Calculated properties

[r²SCAN] ZrSi2-type HfSi2: √⟨u_a²⟩ of Hf at 298 K = 0.054 Å, root-mean-square displacement of hafnium atoms along b at 298 K = 0.057 Å, 298 K rms displacement ⟨u_c²⟩^(1/2) of hafnium atoms = 0.055 Å, √⟨u_a²⟩ of Si at 298 K = 0.067 Å, root-mean-square displacement of silicon atoms along b at 298 K = 0.075 Å, 298 K rms displacement ⟨u_c²⟩^(1/2) of silicon atoms = 0.064 Å
[r2SCAN+rVV10] C8H10N4NiO6S2 [P-1]: √⟨u_a²⟩ of Ni at 298 K = 0.121 Å, root-mean-square displacement of nickel atoms along b at 298 K = 0.117 Å, 298 K rms displacement ⟨u_c²⟩^(1/2) of nickel atoms = 0.092 Å, √⟨u_a²⟩ of C at 298 K = 0.116 Å, root-mean-square displacement of carbon atoms along b at 298 K = 0.113 Å, 298 K rms displacement ⟨u_c²⟩^(1/2) of carbon atoms = 0.093 Å